Computed values

Ru(0001), with a quarter layer of O in hcp hollows (2×2), surface Ru atom (bonded to H, O and 9 Ru; 1.1 Å below the adsorbate-free surface's top heavy atom; one of 2 alike) beside adsorbed atomic H, coverage 0.99 per nm² | r²SCAN ΔSCF on r²SCAN+rVV10 geometries | core-level Ru 3d5/2 binding energy (from the Fermi level, calibrated to one measured line): 280.07 eV | core-level Ru 3d5/2 binding-energy shift (relative to the substrate's own line): 0.08 eV | initial-state part of the Ru 3d5/2 shift (relative to the substrate's own line): 0.15 eV | final-state (screening) part of the Ru 3d5/2 shift (relative to the substrate's own line): -0.07 eV